First-principles data

| Crystal | Symmetry | Method | Result |
|---|---|---|---|
| Sc4PdCu2Ga | R-3m | r2SCAN | enthalpy of formation -0.54 eV atom⁻¹ |
| K2GaI3 | Immm | r2SCAN+rVV10 | Ga–I nearest-neighbor distance 3.33 angstrom; K–I nearest-neighbor distance 3.43 angstrom |
| C4H5NO2S2 | P212121 | r2SCAN+rVV10 | H–O nearest-neighbor distance 0.99 angstrom; H–N nearest-neighbor distance 1.02 angstrom; C–H nearest-neighbor distance 1.09 angstrom; C–O nearest-neighbor distance 1.21 angstrom; C–N nearest-neighbor distance 1.33 angstrom; C–S nearest-neighbor distance 1.67 angstrom |
| Al2Ge2O7 | P21/c | r2SCAN | elastic stiffness C11 255 GPa; elastic stiffness C12 118 GPa; elastic stiffness C13 85.1 GPa; elastic stiffness C22 208 GPa; elastic stiffness C23 69.1 GPa; elastic stiffness C33 220 GPa |